First-principles data

At the transition-state theory on optB88-vdW//r2SCAN+rVV10 (no better than guessing on published processes) level, the initial uptake of RuO4 after the inhibitor bis(dimethylamino)dimethylsilane (100 Pa; a full layer wherever it stays) on bare TiN(100) surface relative to an amorphous Si3N4 surface with NH2 and NH densities of 4.3 and 4.3 nm⁻² (precursor at 10 Pa) (remark: r2SCAN+rVV10 missed its lab check on sticking probabilities; first steps on ideal surfaces, not a film's selectivity; one patch of a glass that a learned potential made; the limits are for a further step that takes 1 s or no time; the slab has a lower form; this approach missed its lab check on selectivity; uptake on TiN(100) may be too high) shows a lower limit of log10 of the uptake rate on TiN(100) over that on Si3N4 at 350 °C of 6.7 and a log10 of the TiN(100)/Si3N4 uptake rate ratio, upper limit, at 350 °C of 8.4.